Relaxed structures from a DFT study of an O vacancy near the interface of HfO2 on In-terminated InP(001)

They can include metastable forms and reference structures, such as a clean host or a free molecule. Learned potentials proposed many of the starting structures, and made any amorphous part.

A periodic cell (H2Hf40In48O90P40), relaxed in r2SCAN:
220
Lattice="11.8136 0 0 0 11.8136 0 -0.8021 0.7051 27.9106" pbc="T T T"
In 5.954 2.764 0.029
O 1.432 1.448 0.208
In 9.09 5.606 0.208
In 11.581 8.95 0.342
In 5.208 9.298 0.258
In 11.55 3.173 0.524
H 9.899 10.48 0.624
In 8.849 0.162 0.735
In 2.764 0.122 1.219
P 7.172 4.515 1.568
P 1.365 4.814 1.582
P 10.046 7.459 1.666
P 4.028 7.569 1.669
P 6.976 10.514 1.691
P 4.369 1.89 1.886
P 10.123 1.808 2.12
P 1.077 10.355 2.055
In 5.666 6.08 3.035
In 8.503 8.992 3.102
In 2.682 3.346 3.205
In 11.605 6.061 3.182
In 5.693 0.191 3.318
In 8.489 3.236 3.383
In 2.677 8.908 3.394
In 11.528 0.187 3.468
P 7.084 7.524 4.615
P 1.302 1.734 4.696
P 4.217 4.711 4.675
P 10.075 4.684 4.727
P 9.96 10.435 4.687
P 4.154 10.521 4.723
P 7.108 1.663 4.809
P 1.156 7.487 4.795
In 2.692 0.208 6.208
In 11.545 3.146 6.166
In 5.591 3.174 6.201
In 2.702 6.071 6.235
In 8.564 6.121 6.193
In 5.653 9.014 6.154
In 11.484 9.028 6.195
In 8.584 11.945 6.225
P 10.093 1.622 7.625
P 4.172 7.58 7.649
P 1.178 10.523 7.62
P 4.135 1.697 7.672
P 1.181 4.61 7.658
P 7.084 4.634 7.658
P 10.032 7.568 7.677
P 7.103 10.473 7.667
In 8.582 3.102 9.069
In 2.662 9.041 9.104
In 5.612 11.987 9.09
In 2.637 3.156 9.157
In 5.6 6.097 9.175
In 11.52 6.093 9.153
In 8.576 9.014 9.18
In 11.542 11.975 9.156
P 7.101 1.628 10.539
P 10.026 4.57 10.54
P 1.172 1.673 10.616
P 4.044 4.677 10.62
P 1.249 7.537 10.588
P 7.086 7.566 10.635
P 10.122 10.438 10.635
P 4.125 10.537 10.555
In 5.593 3.17 11.938
In 8.568 11.921 11.986
In 2.671 12.009 12.04
In -0.248 3.235 12.085
In 8.514 5.966 12.061
In -0.15 8.976 12.134
In 5.533 9.026 12.061
In 2.579 6.094 12.282
P 9.977 1.674 13.406
P 10.161 7.357 13.424
P 4.202 1.651 13.495
P 6.841 4.694 13.477
P 7.043 10.535 13.519
P 4.204 7.592 13.632
P 1.285 10.563 13.611
P 0.921 4.744 13.709
In 2.737 3.324 14.645
In 8.62 8.927 14.626
In 8.225 3.007 14.658
In 11.256 11.866 14.775
In 5.828 0.418 15.013
In 3.067 9.346 15.02
O 10.038 10.263 15.423
O 3.725 4.983 15.51
In 5.639 6.148 15.491
O 9.395 4.3 15.762
In 10.396 6.378 15.79
O 4.542 10.693 15.938
O 7.117 1.759 15.979
O 8.411 7.368 16.061
H 2.394 8.893 16.607
O 2.437 2.894 16.761
O -0.394 8.098 16.773
O -0.31 11.916 16.853
O 0.993 5.824 17.202
Hf 2.882 5.006 17.303
Hf 10.69 9.925 17.288
O 5.103 1.219 17.596
Hf 9.259 3.894 17.708
O 10.212 5.707 17.724
O 8.776 9.281 17.785
O 6.906 11.388 17.845
O 9.101 1.822 17.899
O -0.446 3.141 17.927
Hf 7.507 7.562 17.853
Hf 4.932 10.904 17.851
O 3.263 6.92 17.951
O 5.887 8.84 18.045
O 7.286 3.862 18.132
Hf 1.203 7.695 18.055
Hf 7.076 1.694 18.184
Hf 3.426 2.054 18.242
O 4.413 3.946 18.247
O 0.676 9.69 18.34
O 3.029 11.805 18.342
Hf 11.045 1.252 18.457
Hf -0.088 4.928 18.926
O 6.018 6.433 18.938
O 10.081 11.227 18.937
O 1.919 4.419 19.094
Hf 8.147 10.536 19.219
Hf 4.502 7.776 19.309
O 8.534 7.219 19.518
O 4.172 9.865 19.498
Hf 5.806 4.522 19.592
Hf 1.978 10.547 19.61
O 9.791 4.281 19.678
O 0.197 6.898 19.668
O 0.657 12.096 19.685
O 6.15 2.532 19.921
O 2.316 8.34 19.856
O 7.783 0.579 20.051
O 3.179 2.446 20.192
O 10.46 1.573 20.566
O 4.059 5.335 20.625
O 6.817 9.797 20.629
O 9.478 9.709 20.75
O 5.008 12.112 20.791
O 0.18 4.277 20.901
Hf 2.215 4.23 21.061
Hf 10.902 11.379 21.061
Hf 9.459 7.006 21.235
O 0.555 9.899 21.243
Hf 10.16 3.374 21.441
O 4.82 7.936 21.366
Hf 6.697 1.453 21.52
Hf 1.101 7.788 21.48
Hf 4.946 10.212 21.461
O 2.857 11.037 21.505
O 6.399 4.944 21.627
Hf 3.379 1.24 21.789
O 9.213 5.196 22.013
O 8.165 2.755 22.133
O 11.103 7.576 22.194
Hf 8.143 9.92 22.206
O 1.887 2.637 22.253
O 1.919 6.007 22.294
Hf 4.871 6.085 22.375
O 8.205 7.895 22.53
O 4.953 2.135 22.615
O 0.319 12.174 22.553
O 9.588 11.277 22.724
O 6.647 11.359 22.669
O 2.157 8.69 23.012
Hf 1.542 10.638 23.174
Hf 7.722 4.551 23.298
O 11.1 3.414 23.352
O 3.859 4.525 23.387
O 4.533 10.125 23.439
O 2.641 0.709 23.708
Hf 0.66 1.993 23.78
O 6.403 6.075 23.931
O 3.964 6.853 24.169
O -0.22 9.895 24.158
O 8.067 9.8 24.264
Hf 2.123 5.708 24.372
O 8.929 5.941 24.425
Hf 4.602 2.984 24.513
O 6.525 3.194 24.451
O 10.714 0.96 24.743
O 8.897 3.427 24.719
O 1.751 3.672 24.652
O 0.034 6.098 24.657
Hf 7.972 7.722 24.674
Hf 6.169 10.798 24.664
Hf 9.85 10.885 24.736
O 5.991 8.551 24.837
Hf 3.619 8.817 24.847
O 5.138 0.816 24.965
Hf 10.389 4.692 25.097
O 2.279 10.365 25.095
Hf -0.115 8.117 25.167
O 7.885 11.948 25.316
O 1.912 7.599 25.375
O 9.736 8.44 25.482
O 1.269 1.308 25.743
Hf 7.795 2.071 25.703
Hf 3.287 12.073 25.731
Hf 5.384 6.512 25.759
O 5.007 4.585 26.121
O 4.666 10.391 26.086
O 3.573 2.381 26.291
O -0.337 3.406 26.291
O 7.217 6.938 26.469
Hf 1.744 3.297 26.626
O 2.224 5.246 26.599
Hf -0.627 1.164 26.67
O 4.118 7.776 26.686
O 10.705 11.023 26.651
O 9.341 1.846 27.038
O 9.703 5.166 27.084
O 0.197 8.318 27.147
O 6.705 2.207 27.366
In 1.99 7.119 27.611
O 3.045 11.605 27.699

A periodic cell (H2Hf40In48O90P40), relaxed in r2SCAN:
220
Lattice="11.8136 0 0 0 11.8136 0 -0.8021 0.7051 27.9106" pbc="T T T"
O 1.406 1.545 0.095
In 11.506 8.938 0.332
In 5.243 9.237 0.305
H 9.566 10.522 0.253
In 8.998 5.525 0.444
In 11.017 3.659 0.643
In 8.714 0.199 0.699
In 2.688 0.132 1.131
P 6.868 4.57 1.599
P 3.897 7.576 1.652
P 9.878 7.616 1.727
P 1.193 4.825 1.764
P 6.864 10.584 1.797
P 4.249 1.91 1.88
P 0.969 10.418 2.025
P 10.011 1.794 2.107
In 5.448 6.095 3.088
In 11.447 6.213 3.24
In 8.407 9.105 3.2
In 8.327 3.241 3.303
In 2.587 3.334 3.256
In 5.538 0.247 3.371
In 2.564 8.961 3.364
In 11.413 0.219 3.469
P 6.944 7.558 4.637
P 1.172 1.754 4.749
P 9.921 4.706 4.707
P 4.069 4.732 4.775
P 4.02 10.546 4.775
P 9.88 10.511 4.795
P 6.991 1.717 4.851
P 1.06 7.587 4.855
In 2.568 0.239 6.249
In 5.504 3.23 6.247
In 11.413 3.202 6.168
In 8.439 6.151 6.181
In 5.538 9.044 6.188
In 8.487 0.219 6.271
In 2.573 6.13 6.278
In 11.401 9.102 6.268
P 4.041 1.734 7.705
P 9.997 1.692 7.71
P 1.07 4.646 7.701
P 6.994 4.686 7.732
P 4.054 7.62 7.731
P 9.929 7.589 7.689
P 7.018 10.511 7.697
P 1.08 10.585 7.733
In 8.499 3.174 9.14
In 5.541 12.04 9.089
In 2.561 3.201 9.171
In 11.419 6.141 9.157
In 5.511 6.151 9.226
In 2.557 9.089 9.186
In 8.507 9.053 9.187
In 11.44 12.04 9.245
P 7.023 1.657 10.591
P 9.97 4.644 10.62
P 4.082 10.594 10.584
P 1.118 1.748 10.688
P 3.983 4.689 10.703
P 1.075 7.602 10.666
P 7.032 7.608 10.686
P 10.03 10.449 10.709
In 5.52 3.143 12.01
In 8.467 11.924 12.035
In -0.293 3.315 12.139
In 8.507 6.075 12.114
In 5.566 9.167 12.068
In 2.635 12.057 12.056
In 2.458 6.142 12.228
In -0.349 8.963 12.301
P 9.979 1.674 13.35
P 6.981 4.572 13.509
P 4.066 7.727 13.504
P 4.134 1.667 13.605
P 1.292 10.554 13.585
P 6.962 10.63 13.648
P 9.915 7.437 13.71
P 0.901 4.821 13.818
In 2.757 3.403 14.721
In 11.315 11.918 14.697
In 8.395 2.931 14.8
In 5.57 6.206 14.806
In 8.354 9.001 14.984
In 3.02 9.401 15.078
In 5.737 0.467 15.204
O 10.147 10.257 15.247
O 3.939 5.043 15.571
In 10.834 6.075 15.72
O 9.842 4.071 15.812
O 7.004 7.384 15.803
O 7.218 1.704 16.011
O 4.508 10.596 16.051
H 2.276 8.649 16.469
O -0.379 7.926 16.749
O 2.506 2.926 16.823
O -0.167 11.904 16.755
Hf 10.792 9.882 17.086
O 0.941 5.669 17.192
O 8.753 9.072 17.24
O 9.202 6.027 17.335
Hf 3.024 4.976 17.37
O 5.188 1.113 17.521
Hf 7.676 7.273 17.737
Hf 9.291 3.962 17.759
O 6.973 11.248 17.829
O 9.154 1.867 17.872
O 3.293 6.923 17.912
O -0.406 3.108 18.029
Hf 5.004 10.755 17.958
O 7.356 3.791 18.135
Hf 1.199 7.622 18.074
Hf 7.195 1.517 18.231
Hf 3.544 1.965 18.249
O 4.504 3.886 18.222
O 5.985 8.789 18.201
O 0.764 9.617 18.211
Hf 11.022 1.139 18.378
O 3.089 11.763 18.444
O 9.942 11.077 18.517
O 6.166 6.298 18.755
Hf 0.15 4.796 19.032
Hf 8.185 10.103 19.074
O 2.142 4.612 19.221
Hf 4.609 7.639 19.334
O 8.544 7.823 19.525
O 4.124 9.716 19.519
Hf 5.911 4.439 19.592
O 9.938 4.585 19.587
O 0.06 6.813 19.58
Hf 1.977 10.441 19.637
O 0.589 11.96 19.61
O 6.217 2.437 19.872
O 2.248 8.222 19.875
O 7.816 12.218 19.989
O 3.291 2.438 20.166
O 10.454 1.52 20.466
O 4.256 5.497 20.493
O 6.855 9.762 20.653
O 9.565 9.923 20.684
O 5.064 12.02 20.713
O 0.358 4.111 20.881
Hf 9.526 6.957 21.102
Hf 2.433 4.231 21.211
O 0.606 9.869 21.248
Hf 10.983 11.426 21.156
Hf 10.222 3.331 21.393
O 4.915 7.929 21.361
Hf 6.792 1.336 21.468
O 6.543 4.934 21.548
Hf 1.133 7.74 21.536
Hf 5.002 10.134 21.475
O 2.913 10.962 21.51
Hf 3.456 1.171 21.764
O 9.302 5.139 21.924
O 8.252 2.698 22.043
O 11.079 7.556 22.085
Hf 8.225 9.937 22.169
O 2.012 2.577 22.257
O 1.988 5.978 22.267
Hf 5.042 6.093 22.369
O 8.344 7.894 22.448
O 5.035 2.045 22.57
O 0.429 12.145 22.574
O 6.7 11.341 22.659
O 9.658 11.274 22.766
O -0.619 3.274 23.126
O 3.977 4.49 23.057
O 2.111 8.598 23.082
Hf 1.641 10.598 23.223
Hf 7.827 4.517 23.286
O 4.619 10.037 23.458
O 2.74 0.657 23.702
Hf 0.785 1.959 23.86
O 6.529 6.047 23.888
O 4.068 6.82 24.169
O 8.113 9.781 24.231
O -0.105 9.881 24.192
O 9.081 5.93 24.298
O 6.551 3.214 24.394
Hf 2.284 5.71 24.445
O 0.261 6.141 24.42
Hf 4.587 2.959 24.455
O 2.236 3.603 24.607
Hf 8.118 7.679 24.641
O 10.834 0.841 24.697
O 8.986 3.446 24.667
Hf 6.251 10.802 24.669
O 6.117 8.466 24.843
Hf 9.915 10.821 24.774
O 5.194 0.821 24.946
Hf 10.623 4.673 24.873
Hf 3.751 8.763 24.969
O 2.407 10.304 25.12
Hf 0.032 8.098 25.166
O 7.945 11.975 25.28
O 9.858 8.477 25.392
O 2.044 7.563 25.543
O -0.017 3.066 25.6
Hf 7.842 2.109 25.656
O 1.44 1.131 25.8
Hf 5.559 6.515 25.792
Hf 3.366 12.035 25.785
O 4.923 4.594 25.959
O 4.797 10.374 26.126
O 3.68 2.343 26.379
O 7.426 6.806 26.447
Hf -0.625 1.237 26.625
Hf 1.793 3.22 26.605
O 2.111 5.198 26.634
O 10.672 5.169 26.697
O 4.365 7.784 26.73
O 10.683 11.063 26.7
O 9.4 2.008 26.964
O 0.152 8.312 27.164
O 6.71 2.262 27.311
O 3.103 11.561 27.746
In 1.699 6.944 27.806
In 5.074 3.464 27.853

A periodic cell (H2Hf40In48O90P40, charge +2), relaxed in HSE06:
220
Lattice="11.8136 0 0 0 11.8136 0 -0.8021 0.7051 27.9106" pbc="T T T"
In 6.056 2.809 0.07
O 1.487 1.467 0.166
In 9.001 5.754 0.299
In 5.233 9.411 0.274
In 11.625 9.015 0.395
In 11.597 3.198 0.6
H 9.91 10.515 0.643
In 8.857 0.186 0.746
In 2.801 0.176 1.201
P 7.185 4.553 1.642
P 1.411 4.843 1.606
P 4.072 7.62 1.643
P 10.079 7.536 1.722
P 6.998 10.558 1.74
P 4.424 1.915 1.887
P 10.136 1.824 2.134
P 1.124 10.418 2.081
In 5.66 6.126 3.066
In 2.725 3.356 3.218
In 11.632 6.087 3.2
In 8.517 9.034 3.155
In 5.706 0.226 3.357
In 8.528 3.255 3.419
In 2.711 8.932 3.385
In 11.545 0.215 3.489
P 7.092 7.546 4.649
P 1.325 1.754 4.716
P 4.234 4.731 4.701
P 4.168 10.537 4.745
P 9.986 10.468 4.725
P 7.135 1.686 4.84
P 10.109 4.701 4.752
P 1.188 7.519 4.8
In 2.693 0.208 6.222
In 11.563 3.15 6.187
In 5.612 3.19 6.217
In 2.708 6.087 6.242
In 8.573 6.122 6.2
In 5.647 9.024 6.181
In 11.508 9.041 6.207
In 8.598 11.961 6.255
P 10.108 1.632 7.665
P 4.147 1.701 7.677
P 1.198 4.619 7.674
P 7.103 4.635 7.691
P 4.157 7.589 7.687
P 10.052 7.563 7.675
P 1.185 10.531 7.66
P 7.119 10.468 7.684
In 2.643 3.147 9.148
In 8.594 3.099 9.102
In 11.523 6.087 9.143
In 2.634 9.032 9.147
In 5.617 11.981 9.073
In 5.604 6.102 9.171
In 8.586 8.987 9.171
In 11.531 11.962 9.19
P 7.112 1.59 10.55
P 1.176 1.684 10.631
P 10.044 4.586 10.576
P 4.046 4.674 10.63
P 1.16 7.555 10.649
P 4.145 10.526 10.557
P 7.11 7.53 10.651
P 10.117 10.383 10.653
In 5.576 3.114 11.886
In 5.612 9.061 12.027
In 8.542 11.822 11.985
In 2.652 11.972 12.007
In -0.251 3.228 12.094
In 8.557 5.976 12.094
In 2.546 6.1 12.209
In -0.317 8.881 12.264
P 9.996 1.603 13.311
P 4.188 1.641 13.441
P 6.975 4.498 13.456
P 4.147 7.657 13.541
P 1.287 10.487 13.544
P 7.073 10.455 13.59
P 9.956 7.344 13.689
P 0.978 4.727 13.752
In 8.318 2.787 14.72
In 2.856 3.334 14.652
In 11.286 11.819 14.656
In 5.625 6.107 14.869
In 5.782 12.18 14.929
In 3.04 9.379 15.023
In 8.375 8.813 15.059
O 10.075 10.202 15.233
O 3.959 4.981 15.571
In 10.996 6.004 15.636
O 9.626 4.046 15.724
O 4.42 10.787 15.824
O 7.159 1.546 15.992
O 7.159 7.084 15.966
O -0.26 7.982 16.575
H 2.445 8.819 16.587
O 2.546 2.852 16.73
O -0.295 11.871 16.729
O 0.879 5.65 17.108
Hf 10.758 9.831 17.05
Hf 2.937 4.894 17.318
O 8.792 8.86 17.28
O 9.764 5.921 17.461
O 5.177 1.053 17.659
Hf 9.257 3.861 17.66
O 5.256 8.747 17.725
Hf 7.872 6.725 17.819
Hf 4.819 10.699 17.782
O 9 1.85 17.885
O -0.509 3.067 17.923
O 3.145 6.799 17.936
O 6.865 10.964 17.904
Hf 1.175 7.63 17.99
O 7.444 4.664 18.082
Hf 7.152 1.149 18.238
Hf 3.505 1.93 18.225
O 4.469 3.891 18.247
O 0.67 9.607 18.232
Hf 10.93 1.117 18.345
O 2.955 11.749 18.299
O 9.845 11.011 18.525
Hf -0.041 4.838 18.942
O 6.023 6.492 18.959
O 1.95 4.413 19.08
Hf 8.221 9.864 19.059
Hf 4.423 7.768 19.22
O 8.506 7.674 19.522
O 9.837 4.393 19.57
Hf 5.858 4.543 19.581
O 0.135 6.818 19.552
O 4.088 9.863 19.567
Hf 1.915 10.489 19.593
O 0.483 11.969 19.568
O 6.492 2.54 19.687
O 2.247 8.299 19.79
O 3.183 2.373 20.14
O 7.758 12.092 20.06
O 10.351 1.496 20.428
O 4.091 5.233 20.633
O 6.778 9.654 20.602
O 9.519 9.777 20.711
O 0.215 4.171 20.826
O 5.027 12.12 20.753
Hf 2.254 4.193 21.068
Hf 10.887 11.402 21.089
Hf 9.446 7.042 21.238
O 0.547 9.877 21.203
O 4.759 7.893 21.34
Hf 6.746 1.404 21.411
Hf 10.111 3.318 21.361
Hf 4.949 10.172 21.418
Hf 1.112 7.771 21.452
O 2.827 11.06 21.462
O 6.434 4.951 21.59
Hf 3.435 1.221 21.788
O 9.214 5.196 21.92
O 8.176 2.743 22.088
O 11.096 7.546 22.098
Hf 8.122 10.01 22.142
O 1.897 5.975 22.249
O 1.962 2.619 22.251
Hf 4.875 6.083 22.359
O 5.03 2.161 22.548
O 8.242 7.961 22.51
O 0.308 12.148 22.506
O 6.635 11.381 22.627
O 9.577 11.306 22.725
O 2.133 8.667 22.962
O 11.043 3.192 23.096
Hf 1.552 10.618 23.144
Hf 7.774 4.559 23.279
O 3.848 4.512 23.428
O 4.54 10.111 23.408
O 2.625 0.664 23.664
Hf 0.638 1.987 23.712
O 6.409 6.063 23.894
O 3.959 6.85 24.144
O -0.218 9.917 24.147
O 8.031 9.836 24.2
O 6.624 3.187 24.432
Hf 2.082 5.739 24.369
O 8.922 6.003 24.368
Hf 4.696 2.984 24.485
O 1.539 3.757 24.591
Hf 6.155 10.826 24.635
O -0.028 6.178 24.748
Hf 7.958 7.779 24.652
Hf 9.829 10.884 24.742
O 10.685 0.957 24.754
O 8.988 3.522 24.761
O 5.986 8.548 24.828
Hf 3.65 8.811 24.85
O 5.115 0.822 24.904
O 2.295 10.354 25.064
Hf -0.094 8.201 25.249
O 7.881 11.965 25.307
Hf 10.287 4.893 25.37
O 1.914 7.634 25.359
O 9.721 8.523 25.46
O 1.238 1.347 25.687
Hf 7.886 2.092 25.699
Hf 5.397 6.486 25.73
Hf 3.27 12.093 25.682
O 3.525 2.413 26.139
O 5.088 4.558 26.147
O 4.675 10.407 26.079
O -0.391 3.477 26.365
Hf 1.717 3.321 26.54
O 2.252 5.268 26.533
O 7.229 6.942 26.451
Hf -0.617 1.176 26.661
O 4.125 7.732 26.655
O 10.716 11.031 26.659
O 9.367 1.857 27.07
O 9.66 5.3 27.238
O 0.229 8.358 27.21
O 6.742 2.216 27.331
In 2.048 7.128 27.602
O 3.055 11.665 27.666

A periodic cell (H2Hf40In48O90P40, charge +2), relaxed in HSE06:
220
Lattice="11.8136 0 0 0 11.8136 0 -0.8021 0.7051 27.9106" pbc="T T T"
O 1.337 1.617 0.182
In 9.133 5.603 0.219
In 5.276 9.385 0.318
In 11.632 8.956 0.381
H 9.895 10.513 0.65
In 8.873 0.192 0.728
In 11.635 3.186 0.81
In 2.747 0.192 1.166
P 7.18 4.517 1.54
P 1.41 4.892 1.704
P 10.064 7.48 1.681
P 4.071 7.608 1.651
P 7.008 10.582 1.757
P 4.351 1.94 1.861
P 1.091 10.427 2.051
P 10.092 1.799 2.191
In 5.691 6.111 3.026
In 8.52 9.027 3.133
In 5.671 0.253 3.336
In 2.72 3.378 3.277
In 11.604 6.125 3.255
In 8.472 3.279 3.403
In 2.706 8.96 3.37
In 11.535 0.206 3.518
P 7.082 7.559 4.632
P 1.302 1.769 4.736
P 4.255 4.768 4.708
P 9.97 10.465 4.732
P 4.151 10.565 4.743
P 7.095 1.713 4.834
P 10.067 4.715 4.757
P 1.182 7.573 4.814
In 2.689 0.241 6.237
In 8.586 0.185 6.239
In 5.609 3.231 6.237
In 11.544 3.183 6.2
In 2.715 6.133 6.24
In 8.557 6.162 6.208
In 5.646 9.055 6.173
In 11.506 9.082 6.235
P 4.136 1.748 7.683
P 10.084 1.672 7.672
P 1.196 4.666 7.67
P 7.092 4.689 7.707
P 4.155 7.635 7.697
P 10.034 7.61 7.683
P 7.11 10.516 7.678
P 1.172 10.585 7.679
In 5.624 0.231 9.073
In 8.588 3.164 9.115
In 11.516 6.14 9.137
In 2.648 3.206 9.16
In 5.598 6.153 9.197
In 2.635 9.092 9.154
In 8.591 9.061 9.18
In 11.526 12.026 9.211
P 4.139 10.609 10.55
P 7.096 1.672 10.561
P 1.175 1.755 10.644
P 10.048 4.647 10.583
P 1.147 7.619 10.635
P 4.059 4.711 10.666
P 7.103 7.613 10.653
P 10.102 10.468 10.684
In 5.583 3.161 11.971
In 5.611 9.161 12.021
In 8.541 11.95 12.006
In 2.68 12.07 12.021
In -0.232 3.312 12.117
In 8.561 6.063 12.08
In 2.512 6.146 12.191
In -0.289 8.972 12.268
P 10.01 1.708 13.353
P 4.171 1.702 13.548
P 7.021 4.587 13.485
P 4.104 7.743 13.468
P 1.315 10.584 13.551
P 7.019 10.628 13.58
P 9.945 7.454 13.672
P 0.952 4.837 13.775
In 2.807 3.435 14.691
In 11.329 11.923 14.679
In 8.402 2.941 14.808
In 5.588 6.213 14.774
In 8.362 8.996 14.948
In 3.041 9.425 15.021
In 5.775 0.46 15.088
O 10.151 10.266 15.224
O 3.957 5.078 15.585
In 10.763 6.125 15.717
O 9.788 4.122 15.849
O 6.993 7.408 15.787
O 7.159 1.737 15.985
O 4.501 10.672 15.983
H 2.321 8.718 16.456
O -0.414 7.96 16.744
O -0.227 11.971 16.743
O 2.483 2.971 16.792
Hf 10.75 9.923 17.07
O 0.907 5.709 17.198
O 8.711 9.112 17.235
Hf 2.982 5.004 17.349
O 9.143 6.086 17.323
O 5.127 1.163 17.569
Hf 7.618 7.329 17.737
Hf 9.243 4.047 17.795
O 6.911 11.301 17.798
O 9.087 1.943 17.864
O 3.25 6.947 17.924
Hf 4.944 10.831 17.898
Hf 1.177 7.678 18.039
O 11.292 3.186 18.093
Hf 7.13 1.575 18.209
Hf 3.478 2.011 18.25
O 7.308 3.845 18.169
O 4.445 3.917 18.241
O 5.934 8.835 18.158
O 0.726 9.668 18.18
Hf 10.932 1.178 18.363
O 3.026 11.802 18.417
O 9.864 11.146 18.459
O 6.103 6.348 18.796
Hf 0.117 4.858 19.033
Hf 8.126 10.179 19.039
O 2.088 4.599 19.211
Hf 4.58 7.723 19.29
O 8.513 7.846 19.528
O 4.103 9.788 19.5
Hf 5.851 4.461 19.603
O 9.887 4.795 19.631
O 0.081 6.869 19.576
Hf 1.92 10.5 19.615
O 0.499 11.987 19.607
O 2.209 8.309 19.844
O 6.169 2.472 19.889
O 7.743 12.257 19.954
O 3.205 2.439 20.186
O 10.388 1.567 20.486
O 4.161 5.407 20.573
O 6.805 9.783 20.634
O 9.503 10.031 20.641
O 5.013 12.058 20.768
O 0.292 4.134 20.886
Hf 9.505 6.872 21.021
Hf 2.365 4.226 21.202
Hf 10.927 11.484 21.162
O 4.867 7.915 21.326
O 0.541 9.905 21.257
Hf 10.201 3.376 21.442
Hf 4.956 10.163 21.445
Hf 6.748 1.344 21.456
Hf 1.075 7.801 21.485
O 2.844 11.016 21.498
O 6.481 4.934 21.576
Hf 3.398 1.196 21.789
O 9.228 5.125 21.985
O 11.029 7.524 22.024
O 8.199 2.704 22.083
Hf 8.193 9.901 22.128
O 1.938 2.591 22.282
O 1.848 5.989 22.308
Hf 4.972 6.088 22.355
O 8.326 7.862 22.423
O 4.988 2.071 22.592
O 0.367 12.184 22.6
O 6.691 11.333 22.658
O 9.623 11.237 22.793
O 2.155 8.661 22.986
O 3.877 4.495 23.148
O 11.101 3.285 23.197
Hf 1.569 10.61 23.206
Hf 7.772 4.479 23.292
O 4.583 10.06 23.433
O 2.681 0.679 23.73
Hf 0.688 2.008 23.863
O 6.468 6.036 23.89
O 3.995 6.788 24.147
O 8.058 9.741 24.201
O -0.165 9.835 24.194
Hf 4.578 2.955 24.448
O 6.526 3.165 24.432
Hf 2.148 5.701 24.375
O 8.983 5.886 24.39
O 2.017 3.621 24.62
Hf 8.015 7.671 24.572
Hf 6.205 10.769 24.646
O 10.776 0.855 24.744
O 8.928 3.399 24.738
O 0.046 6.055 24.711
O 6.017 8.458 24.836
Hf 9.853 10.786 24.769
Hf 3.678 8.767 24.867
O 5.182 0.787 24.959
O 2.352 10.316 25.097
Hf 10.371 4.685 25.249
Hf -0.079 8.086 25.237
O 7.916 11.884 25.337
O 1.95 7.574 25.367
O 9.755 8.434 25.435
Hf 7.79 2.023 25.679
Hf 5.455 6.489 25.747
Hf 3.333 12.035 25.748
O 1.364 1.206 25.844
O -0.171 3.197 25.852
O 4.956 4.566 26.03
O 4.725 10.342 26.113
O 3.641 2.349 26.302
O 7.322 6.843 26.419
Hf -0.63 1.152 26.641
Hf 1.797 3.253 26.599
O 2.13 5.224 26.629
O 4.148 7.678 26.669
O 10.701 10.993 26.686
O 9.356 1.856 27.014
O 9.841 5.077 27.189
O 0.232 8.29 27.196
O 6.729 2.203 27.351
In 2.047 7.1 27.629
O 3.095 11.629 27.736
In 5.16 3.458 27.872
